formula & system & functional & remark & average Mo–Ru bond length between deposited atoms and the substrate [Å] \\
\hline
molybdenum (100) surface (bcc) with one chemisorbed or physisorbed ruthenium atom per cell & slab cell with in-plane area A = 159 Å^2 & DFT (r2SCAN) & the bare face reconstructs in this cell & 2.58 \\